DFT results

Compound; Space group; Theory; Result
ScV3B8; P6/mmm, no. 191; r2SCAN meta-GGA; r2SCAN resistivity of a square wire of width 8 nm at 300 K 21.9 μΩ·cm
AlSnF5; P21/c; r2SCAN meta-GGA; bulk modulus K 28 GPa
Ca2Cu9Au(100) slab; Pmmm, no. 47; r2SCAN meta-GGA; E_surf 1.3 J/m²
Ir2Te5; Pbcn, no. 60; r2SCAN+rVV10; theoretical energy band gap 0.0 eV